Computed values

r2SCAN+U predicts that NiO6Sr2Te [I4/m] has an average Sr Bader charge of 1.64 e, an average Ni Bader charge of 1.41 e, an average Te Bader charge of 3.43 e and an average O Bader charge of -1.35 e.
r²SCAN gives VZn2 [I4/mmm] an average V Bader charge of 0.62 e and an average Zn Bader charge of -0.31 e.